Computed values

a 2-atom Ru cluster on TiN(111), with a full layer of NH in the places of the next N, unreacted with the surface
functional: r2SCAN+rVV10
remark: this method missed its lab check; rests on an intact structure that is metastable against reacting with the surface; an idealized termination
energy of the heaped or upright form less the flat-lying form: -0.49 eV

Ta_6 cluster on α-Al₂O₃(0001) hydroxylated with 15.3 bridging OH per nm², unreacted with the surface
functional: rev-vdW-DF2
remark: the same calculation in r2SCAN+rVV10 missed its lab check; may include a change of the surface itself; rests on an intact structure that is metastable against reacting with the surface; the flat form isn't level
energy of the heaped or upright form less the flat-lying form: -3.64 eV

a 6-atom Pt cluster on Cu(111), unreacted with the surface
functional: r2SCAN+rVV10
remark: this method missed its lab check; a larger cell may hold a lower, longer shape
energy of the heaped or upright form less the flat-lying form: 1.44 eV

supported Co_3 cluster on a single layer of MoSe₂, unreacted with the surface
functional: r2SCAN+rVV10
remark: this method missed its lab check; rests on an intact structure that is metastable against reacting with the surface; the flat form isn't level
energy of the heaped or upright form less the flat-lying form: -0.09 eV

a 3-atom Ir cluster on W(110), unreacted with the surface
functional: DFT (PBEsol)
remark: the same calculation in r2SCAN+rVV10 missed its lab check
energy of the heaped or upright form less the flat-lying form: 2.94 eV

Mo_5 on ML 1T-SnS₂, unreacted with the surface
functional: DFT (PBEsol)
remark: the same calculation in r2SCAN+rVV10 missed its lab check; a much lower form may have been missed; a larger cell may hold a lower, longer shape; rests on an intact structure that is metastable against reacting with the surface; the flat form isn't level
energy of the heaped or upright form less the flat-lying form: -0.83 eV

5-atom Mo nucleus on an Ir(111) substrate, unreacted with the surface
functional: r2SCAN+rVV10
remark: this method missed its lab check
energy of the heaped or upright form less the flat-lying form: 1.42 eV

a 4-atom Rh cluster on bare θ-TaN(0001), ending in Ta, unreacted with the surface
functional: RPBE
remark: the same calculation in r2SCAN+rVV10 missed its lab check; a larger cell may hold a lower, longer shape
energy of the heaped or upright form less the flat-lying form: 3.58 eV

In3 on S-deficient monolayer MoS₂ (freestanding, one S vacancy per 16 top S sites), unreacted with the surface
functional: r2SCAN+rVV10
remark: this method missed its lab check; only one of the forms has an atom in the vacancy; a much lower form may have been missed; the heaped form may be barely stable, or a saddle; the flat form isn't level
energy of the heaped or upright form less the flat-lying form: 2.29 eV

supported Mg_6 cluster on a single layer of WSe₂, unreacted with the surface
functional: HSE06+D3(BJ)//r2SCAN+rVV10
remark: the same calculation in r2SCAN+rVV10 missed its lab check; rests on an intact structure that is metastable against reacting with the surface
energy of the heaped or upright form less the flat-lying form: 0.42 eV

Sn_5 on α-cristobalite SiO₂(101) with 4.9 F/nm², unreacted with the surface
functional: r2SCAN+rVV10
remark: this method missed its lab check; the flat form isn't level
energy of the heaped or upright form less the flat-lying form: -0.53 eV

Al_5 on clean Si(100)-p(2×2) with buckled dimers, unreacted with the surface
functional: r2SCAN+rVV10
remark: this method missed its lab check; the flat form isn't level
energy of the heaped or upright form less the flat-lying form: 1.73 eV